Simulation summary

A15 Mo3Ge; r²SCAN; crystal elongation from the Wulff construction: 1; equilibrium morphology flatness: 1; percentage area of the main crystallographic form in the equilibrium habit: 43 %; Wulff-averaged surface energy: 2.51 J m⁻²; E_f of a 5 nm nanoparticle: 0.135 eV atom⁻¹; Wulff shape sphericity Ψ: 0.97
InSbTe4 (space group C2/m); r2SCAN+rVV10; crystal elongation from the Wulff construction: 1.04; equilibrium morphology flatness: 1.469; percentage area of the main crystallographic form in the equilibrium habit: 27 %; Wulff-averaged surface energy: 0.26 J m⁻²; E_f of a 5 nm nanoparticle: -0.077 eV atom⁻¹; Wulff shape sphericity Ψ: 0.90
Ni9ZnO10 (space group P-1); r2SCAN+U; crystal elongation from the Wulff construction: 1.001; equilibrium morphology flatness: 1; percentage area of the main crystallographic form in the equilibrium habit: 33 %; Wulff-averaged surface energy: 1.10 J m⁻²; E_f of a 5 nm nanoparticle: -1.174 eV atom⁻¹; Wulff shape sphericity Ψ: 0.81
BaCu8P4 (space group I4/m); r²SCAN; crystal elongation from the Wulff construction: 1; equilibrium morphology flatness: 1.02; percentage area of the main crystallographic form in the equilibrium habit: 30 %; Wulff-averaged surface energy: 0.86 J m⁻²; E_f of a 5 nm nanoparticle: -0.252 eV atom⁻¹; Wulff shape sphericity Ψ: 0.94
CoScSi (space group Pnma); r²SCAN; crystal elongation from the Wulff construction: 1.24; equilibrium morphology flatness: 1.035; percentage area of the main crystallographic form in the equilibrium habit: 37 %; Wulff-averaged surface energy: 1.83 J m⁻²; E_f of a 5 nm nanoparticle: -0.571 eV atom⁻¹; Wulff shape sphericity Ψ: 0.93
ZB InAs; r2SCAN+rVV10; crystal elongation from the Wulff construction: 1; equilibrium morphology flatness: 1; percentage area of the main crystallographic form in the equilibrium habit: 96 %; Wulff-averaged surface energy: 0.70 J m⁻²; E_f of a 5 nm nanoparticle: -0.199 eV atom⁻¹; Wulff shape sphericity Ψ: 0.916 [experiment: surface energy 0.43 J/m² (single crystal, (110) face, indentation)]
Sc6SbSe5 (space group C2/m); r2SCAN+rVV10; crystal elongation from the Wulff construction: 1; equilibrium morphology flatness: 1.096; Wulff-averaged surface energy: 0.66 J m⁻²; E_f of a 5 nm nanoparticle: -1.580 eV atom⁻¹; Wulff shape sphericity Ψ: 0.81
Gd2Cu2Tl (space group Cmmm); r²SCAN; crystal elongation from the Wulff construction: 1.11; equilibrium morphology flatness: 1.036; percentage area of the main crystallographic form in the equilibrium habit: 37 %; Wulff-averaged surface energy: 1.08 J m⁻²; E_f of a 5 nm nanoparticle: -0.130 eV atom⁻¹; Wulff shape sphericity Ψ: 0.95
KIr2O6 (space group P-31m); r²SCAN; crystal elongation from the Wulff construction: 1; equilibrium morphology flatness: 1.86; Wulff-averaged surface energy: 0.48 J m⁻²; E_f of a 5 nm nanoparticle: -0.929 eV atom⁻¹; Wulff shape sphericity Ψ: 0.87; area fraction of {0001} facets in the Wulff shape: 25.2 %
HfTe4 (space group P4/mcc); r2SCAN+rVV10; crystal elongation from the Wulff construction: 1.82; equilibrium morphology flatness: 1; percentage area of the main crystallographic form in the equilibrium habit: 62 %; Wulff-averaged surface energy: 0.369 J m⁻²; E_f of a 5 nm nanoparticle: -0.479 eV atom⁻¹; Wulff shape sphericity Ψ: 0.86
Hf3Ni2Si3 (space group Cmcm); r²SCAN; crystal elongation from the Wulff construction: 1.03; equilibrium morphology flatness: 1.099; percentage area of the main crystallographic form in the equilibrium habit: 25 %; Wulff-averaged surface energy: 2.23 J m⁻²; E_f of a 5 nm nanoparticle: -0.641 eV atom⁻¹; Wulff shape sphericity Ψ: 0.96
Sc7SbS5 (space group Cmcm); r2SCAN+rVV10; crystal elongation from the Wulff construction: 1.26; equilibrium morphology flatness: 1.06; percentage area of the main crystallographic form in the equilibrium habit: 55 %; Wulff-averaged surface energy: 1.03 J m⁻²; E_f of a 5 nm nanoparticle: -1.693 eV atom⁻¹; Wulff shape sphericity Ψ: 0.87